* LiTl2LuF6 (Fm-3m): DD-RSH-CAM with spin-orbit coupling calculated bandgap difference (lowest direct − fundamental, DD-RSH-CAM) 0.00 eV